Calculations on Ni substituting for Ir in Ti2Ru2IrRhAl2 [I4mm, no. 107] (1/4 substitution) with r2SCAN+rVV10 yield a DOS within ~0.4 eV of E_F of 0.304 states/eV per atom.